r2SCAN with HSE06 band edges predicts that the Hf₄CuSi₄/SiGe(110) metal-semiconductor junction (remark: this method failed its lab check) has an electron Schottky barrier of 0.47 eV and a hole Schottky barrier of 0.56 eV.
r2SCAN+rVV10 predicts that Cmcm NiB(010) on Cmcm ZrGe2(010) has a work of interfacial separation of 2.72 J m-2, a closest atomic contact across the interface of 2.51 angstrom and a contact potential difference Φ(NiB) − Φ(ZrGe₂) of 1.43 eV.